According to DFT-LDA, the V_Rb[0] defect in ordered RbMg₀.₅Zn₀.₅F₃ [P4/mmm] (30 atoms/cell) has a net spin moment of the cell of 0.918 μB and a largest spin moment on one atom of 0.103 μB. According to r2SCAN meta-GGA, the Liᵢ[0] defect in AmCl₃ (americium trichloride) [P6₃/m] (24 atoms/cell) has a net spin moment of the cell of 37 μB and a largest spin moment on one atom of 5.958 μB. At the HSE06 hybrid DFT level, the Gd_Ba defect in scheelite-type barium tungsten oxide (Gd doping level: 12.5%) (remark: doubtful) shows a net spin moment of the cell of 8 μB. According to r2SCAN-L, a neutral O vacancy (site 5 of 6) in Mg2CuTeO6 [P1] (30-atom cell) has a net spin moment of the cell of 3 μB and a largest spin moment on one atom of 0.651 μB. At the r2SCAN+D3(BJ) level, the Fᵢ[0] defect in KSnFBr₂ [P2₁/m] (30 atoms/cell) shows a net spin moment of the cell of 1 μB and a largest spin moment on one atom of 0.129 μB. At the DFT (PBEsol) level, Hg substituting for In in Ba2In2O5 [P4/mmm] (1 in 8) (remark: doubtful: the moment doesn't fit the electron count, so bands are partly filled on this k-mesh) shows a net spin moment of the cell of 0.826 μB and a largest spin moment on one atom of 0.164 μB. At the r2SCAN meta-GGA level, the Oᵢ[0] defect in In₆ReO₁₂ [R3̄] (38 atoms/cell) shows a net spin moment of the cell of 0.000 μB. At the DFT (PBEsol) level, Ir substituting for V in B-V2O5 [C2/c] (1 in 8) shows a net spin moment of the cell of 2 μB and a largest spin moment on one atom of 0.679 μB. According to DFT (PBEsol), the P_O defect (site 2 of 4) in CaAl₂O₄ (calcium monoaluminate) [P2₁/m] (P doping level: 3.12%) has a net spin moment of the cell of 1 μB and a largest spin moment on one atom of 0.360 μB. According to PBEsol+U, the V_O[0] defect (site 1 of 2) in H₃CuZnO₃Cl [P2₁/m] (36 atoms/cell) has a net spin moment of the cell of 2 μB and a largest spin moment on one atom of 0.677 μB. According to r2SCAN+D3(BJ)-ATM, C substituting for N (5-fold site) in Ca2NbN3 [Cmc21] (5.56% C) has a net spin moment of the cell of 1 μB and a largest spin moment on one atom of 0.472 μB. At the DFT-LDA level, the C_O defect (5-fold site) in Cd₂SnO₄ (dicadmium stannate) [Pbam] (substituted fraction x = 1/16) shows a net spin moment of the cell of 2.062 μB and a largest spin moment on one atom of 0.397 μB. According to DD-RSH-CAM, the Liᵢ[0] defect in RbGeSbBr₆ [P312] (27 atoms/cell) has a net spin moment of the cell of 1 μB. According to r2SCAN+D4, the V_In[0] defect (site 1 of 4) in In₂GaP₂As [Pm] (24 atoms/cell) (remark: doubtful: the moment doesn't fit the electron count, so bands are partly filled on this k-mesh) has a net spin moment of the cell of 0.852 μB and a largest spin moment on one atom of 0.415 μB. According to DFT (PBEsol), a neutral O interstitial in SnZnSe2 [Pmmn] (32-atom cell) (remark: doubtful: the moment doesn't fit the electron count, so bands are partly filled on this k-mesh) has a net spin moment of the cell of 0.725 μB and a largest spin moment on one atom of 0.064 μB. At the r2SCAN+rVV10 level, the Ti_Sn defect in NaCl-type stannous selenide (substituted fraction x = 1/16) (remark: doubtful: the moment doesn't fit the electron count, so bands are partly filled on this k-mesh) shows a net spin moment of the cell of 1.879 μB and a largest spin moment on one atom of 1.500 μB.